Crystal, Symmetry, Case, Method, Remark, Result
β-Ga2O3, C2/m, "vacancy on O's site, threefold (two tetrahedral Ga neighbors) O site, charge +2", DFT (r2SCAN), a lower structure may have been missed; this charge state may not be the stable one, distance from the vacancy to the nearest Ga atom 2.16 Å; d(vacancy–Ga) for the 2nd–3rd nearest Ga 2.63 Å
zinc-blende GaAs, F-43m, "vacancy on As's site, charge +3", DFT (r2SCAN), a lower structure may have been missed; this charge state may not be the stable one, distance from the vacancy site to its 4 nearest Ga neighbors 2.98 Å
zinc-blende GaP, -, "P vacancy, in the q = +3 charge state", DFT (PBEsol), a lower structure may have been missed; this charge state may not be the stable one, distance from the vacancy site to its 4 nearest Ga neighbors 2.88 Å